Calculated properties

We ran RPBE on a ScCoSn(101) slab (space group Pnma) and found that its adsorption energy of atomic hydrogen at the GGA-RPBE level is -0.80 eV, its adsorption energy of atomic oxygen at the GGA-RPBE level is -1.92 eV and its RPBE adsorption energy difference E_ads(H) − E_ads(O) is 1.12 eV.
When the (001) surface of SrFe2P2 (space group I4/mmm) is calculated with RPBE, the adsorption energy of atomic hydrogen at the GGA-RPBE level is 0.24 eV, the adsorption energy of atomic nitrogen at the GGA-RPBE level is 0.20 eV and the RPBE adsorption energy difference E_ads(H) − E_ads(N) is 0.04 eV.
When the (001) surface of CrB-type HfAl (space group Cmcm) is calculated with RPBE, the adsorption energy of atomic hydrogen at the GGA-RPBE level is -0.67 eV.
We ran RPBE on a V2Mo5S13(11-23) slab (space group R3) (remark: relaxed again to a c axis 14% longer than its try's) and found that its adsorption energy of atomic hydrogen at the GGA-RPBE level is -0.22 eV, its adsorption energy of atomic sulfur at the GGA-RPBE level is -0.54 eV and its RPBE adsorption energy difference E_ads(H) − E_ads(S) is 0.32 eV.